Computed values

r2SCAN+rVV10 gives Au3SnBi2 in Cmcm a ΔEf of -0.05 eV/atom.

r²SCAN gives interstitial Ag in Dy2FeN3 in Immm (remark: may include the filling of a band) an Ag–host binding energy for a single guest atom of -6.10 eV.

r²SCAN gives palladium germanide (PdGe2) in Pnnm an E_form of the lowest-energy stoichiometric antisite pair of 1.65 eV.

r2SCAN+U gives ordered W0.0625Mo1.9375O3 in R3 a ΔEf of -1.91 eV/atom.

B3LYP predicts that Al27P26N in F-43m has a computed band gap of 2.74 eV.

r2SCAN+rVV10 predicts that Mg3CdS4 in R-3m has a magnetic moment of 0.00 Bohr magnetons per atom.

the study of a defect (r2SCAN, against HSE06's band edges, with one trapped carrier's self-interaction removed) gives a Ge antisite on the Zn site in Zn2GeSiP4 in I-4 a formation energy of the defect with the Fermi level at mid-gap, under growth conditions that favour it of 0.98 eV and a ΔHf of the defect at EF = E_VBM + Eg/2 on its energetically preferred site, in its most favorable growth limit of 0.93 eV.

r²SCAN gives nickel indium arsenide (Ni7InAs2) in I4/mmm a mean atomic volume of 12.9 Å^3/atom.